[PBEsol] Ca5Sm2Rh (Cmcm), (010) surface: surface formation energy = 0.5 J m⁻²
[r²SCAN+rVV10] Si3As4O12 (R3c), (11-23) surface (remark: may be polar): surface formation energy = 0.6 J m⁻²
[r²SCAN+U] Ni6SiO8(210) surface (No. 225): surface formation energy = 1.6 J m⁻²
[r²SCAN+rVV10] LaMg2Bi2(01-11) surface (No. 164): surface formation energy = 0.6 J m⁻²
[r²SCAN+rVV10] In4Bi3(10-4) surface (No. 11): surface formation energy = 0.5 J m⁻²
[r2SCAN] BaMo2O7(100) surface (No. 205): surface formation energy = 0.2 J m⁻²
[r²SCAN+rVV10] AuGeSiP3(11-1) surface (No. 9): surface formation energy = 0.8 J m⁻²
[r2SCAN] Ta2W3Si10(107) surface (No. 139): surface formation energy = 2.3 J m⁻²
[r²SCAN+rVV10] TaRuBi(110) surface (No. 216): surface formation energy = 2.0 J m⁻²
[r²SCAN+rVV10] SbS2(31-2) surface (No. 12): surface formation energy = 0.4 J m⁻²
[r²SCAN+rVV10] Ba8CuZnGa2N8(31-4) surface (No. 12): surface formation energy = 0.5 J m⁻²
[r²SCAN+rVV10] Ge3Te2Se(301) surface (No. 62) (remark: perhaps lowered by a distortion): surface formation energy = 0.3 J m⁻²
[r²SCAN+rVV10] AgHgCdInS4 (I-4), (100) surface: surface formation energy = 0.6 J m⁻²
[r2SCAN] Zn2Ge5N8 (P-42m), (103) surface: surface formation energy = 2.1 J m⁻²
[r2SCAN] ScO (Pmmn), (031) surface: surface formation energy = 1.0 J m⁻²
[r2SCAN] Sc3C4(110) surface (No. 123): surface formation energy = 1.2 J m⁻²